DFT results

| Compound | Symmetry | System | Functional | Remark | Result |
|---|---|---|---|---|---|
| gas-phase dissociation Pt(CO)2(thf)⁺ → Pt(CO)2⁺ + THF | - | thf: tetrahydrofuran | ωB97M-V//ωB97X-D3(BJ) | not checked against measurements; far from the other functionals | dissociation energy D_0 1.74 eV |
| CoSi | P2_13, #198 | unsupported 0.76-nm-thick nanosheet with (111) faces, made, 12-layer film with dissimilar terminations: Co on top, cut 0.71 Å above the Si layer below it, 3 N/nm² ordered on the top surface, at 300 K with current in the [10-1] direction | r2SCAN | not checked against measurements; magnetic here, unlike the bulk, perhaps spuriously; functionals differ widely on its moments | width-normalized ballistic conductance 2.18 G₀/nm; ballistic electrical conductance divided by cross-section area 0.222 ×10¹⁵ S/m²; ballistic G/A as a fraction of the bulk value 3.37; conductivity relative to bulk at the same constant relaxation time 4.12; majority-spin fraction of the ballistic conductance 73 %; G_bal/G_bal,clean along the same crystal direction 1.21 |